| formula | symmetry | system | method | remark | surface formation energy [J m-2] |
|---|---|---|---|---|---|
| TiVGe(001) surface | P4/nmm, no. 129 | 14.0 Å film | PBEsol | - | 2.1 |
| CuAsO4(110) surface | I4_1md, no. 109 | 6.7 Å film | PBEsol+U | doubtful: it includes the strain energy of another functional's geometry | 0.4 |
| Nb3W3Mo2(100) surface | Immm, no. 71 | 9.0 Å film | optPBE-vdW | doubtful: it includes the strain energy of another functional's geometry | 2.8 |
| TiTa2Ru4Al(11-20) surface | R-3m, no. 166 | 8.7 Å film | r2SCAN | - | 2.6 |
| LaCoO3(001) surface | Pnma, no. 62 | 8.1 Å film | HSE06 | doubtful: it includes the strain energy of another functional's geometry | 1.1 |
| MgIn2Ga2(100) surface | P4/mbm, no. 127 | 3.6 Å film | WC | doubtful: it includes the strain energy of another functional's geometry | 0.8 |
| UWC2(001) surface | Pnma, no. 62 | 5.5 Å film | HSE06 | doubtful: it includes the strain energy of another functional's geometry | 3.3 |
| CoPSe(100) surface | P2_1/c, no. 14 | 5.5 Å film | HSE06 | doubtful: it includes the strain energy of another functional's geometry | 0.7 |
| Hg3STe2(100) surface | Cmc2_1, no. 36 | 6.7 Å film | HSE06 | doubtful: it includes the strain energy of another functional's geometry | 0.1 |
| BeZnS2(100) surface | Pna2_1, no. 33 | 15.5 Å film | PET-OMAD-S (machine-learned potential) | - | 0.5 |
| Cs2IrOCl5(001) surface | Cmcm, no. 63 | 12.9 Å film | r2SCAN | - | 0.1 |
| Rh3Si(101) surface | I4/mcm, no. 140 | 4.3 Å film | MS1 | doubtful: it includes the strain energy of another functional's geometry | 2.2 |